DFT results

InAgGeS4 [#82], phosphorus dopant on a sulfur site (PS), substitution level 1/20 by hybrid DFT (HSE06) → a-axis length 5.957 angstrom, unit cell dimension c 9.995 angstrom, average bond length at the dopant site (3 nearest neighbors) 2.423 angstrom, ΔV$_{atom}$/V$_{atom}$ 0.519 %
α-cristobalite GeO$_2$ [P4$_1$2$_1$2], Sc on the Ge site, 1 in every 8 substituted by DFT (r2SCAN) → a-axis length 5.198 angstrom, unit cell dimension c 7.063 angstrom, average bond length at the dopant site (4 nearest neighbors) 1.960 angstrom, ΔV$_{atom}$/V$_{atom}$ 7.711 %
MgBa$_2$AsSb [Cmc2$_1$] by hybrid DFT (HSE06) → a-axis length 4.784 angstrom, b 18.30 angstrom, unit cell dimension c 8.072 angstrom, volumetric mass density 4.659 g/cm³, average nearest-neighbor distance ⟨d$_{NN}$⟩ 3.052 angstrom, minimum atomic pair distance r$_{min}$ 2.832 angstrom
Rb2ZrCl4Br2 [I4/m] by DFT (r2SCAN) → a-axis length 7.290 angstrom, unit cell dimension c 10.68 angstrom
AuFe$_4$V [F$\bar{4}$3m], Nb on the vanadium site, 1 in every 4 substituted by DFT (PBEsol) (remark: doubtful) → a-axis length 6.642 angstrom, average bond length at the dopant site (16 nearest neighbors) 2.800 angstrom, ΔV$_{atom}$/V$_{atom}$ 0.979 %
BSF [Amm2], Br on the S site, 1 in every 8 substituted by r²SCAN+D3(BJ) → a-axis length 3.004 angstrom, b 6.377 angstrom, unit cell dimension c 5.402 angstrom, average bond length at the dopant site (2 nearest neighbors) 2.023 angstrom, ΔV$_{atom}$/V$_{atom}$ -0.030 %
Mg6IrZn [I4/mmm], Sn substituting for Zn, 1 in 9 by DFT (r2SCAN) → a-axis length 4.554 angstrom, unit cell dimension c 14.52 angstrom, average bond length at the dopant site (8 nearest neighbors) 2.855 angstrom, ΔV$_{atom}$/V$_{atom}$ 0.459 %
Bi$_2$Zn$_2$Ba [I4/mmm], P on the Bi site, x_P = 25% by DFT (r2SCAN) → a-axis length 4.993 angstrom, unit cell dimension c 10.62 angstrom, average bond length at the dopant site (4 nearest neighbors) 2.623 angstrom, ΔV$_{atom}$/V$_{atom}$ -7.120 %